## BiSbAs (C2/m)
r²SCAN+rVV10 results
monolayer electron affinity: 3.74 eV
overall nucleus-to-nucleus thickness of the 2D sheet: 1.82 Å
d_interlayer (bulk): 3.84 Å
shortest interatomic distance between layers: 3.29 Å

## PbO (#64)
r²SCAN+rVV10 results
monolayer electron affinity: 2.16 eV
overall nucleus-to-nucleus thickness of the 2D sheet: 2.77 Å
d_interlayer (bulk): 6.03 Å
shortest interatomic distance between layers: 3.85 Å